Within r²SCAN+rVV10, orthorhombic BaPdTlBi [No. 63] is found to have a ΔE vs. competing phases of 33 meV per atom and an electronic density of states at the Fermi level N(EF) of 0.52 per eV per atom.
trigonal KSnGeH [No. 156] was studied in r²SCAN, where its volume equals 25.2 Å3/atom.